At the B2GP-PLYP-D3(BJ)//ωB97X-D3(BJ) level, the gas-phase dissociation In(O2CH)3 → In(O2CH)2 + O2CH (remark: not checked against measurements) shows a bond dissociation energy at 0 K of 4.30 eV.
According to r2SCAN+rVV10, EtCOOH adsorbed on bare Cu(111) (coverage 1.14 × 10¹⁴ cm⁻², molecular state) has a shortest bond from adsorbate O to surface Cu of 2.06 Å, a largest change in C-O bond length on adsorption of -0.038 Å and a largest change in O-H bond length on adsorption of 0.025 Å.
According to HSE06 ΔSCF on r2SCAN geometries, the $\mathrm{V_{Hf}}$–$\mathrm{F_{O}}$ center in monoclinic hafnium oxide in #14 (charge -3, on the O site with 3 Hf at 2.04 to 2.14 Å, atom: O with 2 Hf at 1.92 to 1.98 Å, 2.2 Å from the defect) (remark: such values missed their lab check) has a core-level O 1s binding-energy shift (relative to the same site in the perfect crystal) of -1.61 eV and a core-level O 1s binding-energy shift (relative to the mean over O's sites in the perfect crystal) of -1.87 eV.
At the HISS level, W substituting for In, with H added, near the a-HfO$_{2}$/a-In$_{3}$GaZn$_{2}$O$_{8}$ interface (at a depth of 3.0 Å in amorphous In$_{3}$GaZn$_{2}$O$_{8}$ from interface 1) (remark: one site in one model; one charge is only metastable; the glass itself may hold the carrier; the passivant doesn't stay bonded at the defect; the same calculation in HSE06 missed its lab check) shows a transition level above valence band of amorphous In3GaZn2O8 (+3/+2) of 3.30 eV.
According to r2SCAN+rVV10, rutile-type TiO$_{2}$ with 2 substitutional Ga on the Ti sublattice and 1 vacancy on the O sublattice per 8-formula-unit cell (lowest-energy site configuration examined, film of (110) orientation biaxially strained to +2%, P1 space group, axes as in ideal rutile with b ≥ a) (remark: this method missed its lab check; for one orientation of the dopants; the cell is polar, so this may be a frozen ferroelectric's response; r2SCAN+rVV10 missed a lab check of how strain shifts anatase's soft mode; undoped rutile TiO2 comes out much too soft) has a soft-mode frequency along a of 109 cm-1, a soft-mode frequency along b of 87 cm-1, a soft-mode frequency along c of 87 cm-1, a soft-mode share of the ionic permittivity along a of 0.17, a soft-mode share of the ionic permittivity along b of 0.17 and a soft-mode share of the ionic permittivity along c of 0.26.
At the r2SCAN+rVV10 level, the etch step H(g) → H (on the site's neighbour Si), with none of the surface's bonds parted (the first reaction of H• near the Si-Si back bond of (*O)(*Si)(*SiH)SiH; O inserted in one of its back bonds) on Si(100)-2×1 with the dangling bond of every dimer atom saturated by one H (cell area 1.18 nm²) (remark: not checked against measurements) shows a reaction energy (from the separated reactants to the product) of -0.93 eV.
According to harmonic transition-state theory on rev-vdW-DF2, RuO(OH)* + H* -> RuO* + H$_{2}$O* on Ru (10$\bar{1}$1) (remark: this method missed its lab check on barriers; the saddle is only one stage's, and another may be higher; DFT didn't follow the whole path) has a log10 of the forward rate constant in s⁻¹ (200 °C, per site at unit coverages) of 1.6, a log10 of the forward rate constant in s⁻¹ (300 °C, per site at unit coverages) of 3.7, a log10 of the forward rate constant in s⁻¹ (400 °C, per site at unit coverages) of 5.3 and a log10 of the backward rate constant in s⁻¹ (300 °C, per site at unit coverages) of 11.5.
According to LC-ωPBE-D3(BJ)/SMD//B3LYP-D4, the aqueous oxidation of the Si-Si bond of Si(OSiH3)2(SiH3)-SiH3 (a cluster model of silicon under its native oxide) by HO2⁻ (stepwise oxidation mechanism, 3 additional explicit waters, etchant concentration 1 mol/L) (remark: this method missed its lab check; no saddle was found, so a constrained structure stands in for it) has a Gibbs energy of the first transition state relative to the separated reactants (Si-O forms, 25 °C) of 28.4 kJ/mol.
At the harmonic transition-state theory on r2SCAN+rVV10//rev-vdW-DF2 level, the surface reaction SiH$_{2}$F_ads → SiHF_ads + H_ads on single-crystal Rh(211) (remark: the same calculation in rev-vdW-DF2 missed its lab check on barriers; a bond is so stretched that an adsorbate may be little more than its pieces; the slab's lower magnetic state isn't used) shows a log10 of the forward rate constant in s⁻¹ (200 °C) of 13.0, a log10 of the forward rate constant in s⁻¹ (300 °C) of 13.0 and a log10 of the forward rate constant in s⁻¹ (400 °C) of 13.0.
At the r2SCAN+rVV10 level, Hf(OtBu)4 adsorbed on bare W(110) (coverage 0.67 × 10¹⁴ cm⁻², molecular state) shows a net Bader charge on the adsorbate of -0.73 e and a work function change on adsorption of -1.81 eV.
At the r2SCAN-D4//ωB97X-D3(BJ) level, cleavage of the ZrF$_{2}$–OH bond in gas-phase ZrF$_{2}$(OH) (remark: not checked against measurements; a ground state's spin is unsure) shows a bond dissociation energy at 0 K of 5.62 eV.
According to ωB97M-V/SMD//B3LYP-D4, HF$_{2}$⁻ attack on a SiH$_{3}$-SnH$_{3}$ cluster representing SiGeSn with Si–Sn bond rupture in aqueous medium (1 M etchant, 3 more waters treated explicitly, associative channel) (remark: this method missed its lab check; no saddle was found, so a constrained structure stands in for it) has an electronic energy of the second transition state relative to the separated reactants (Si-Sn breaks) of -0.4 kJ/mol.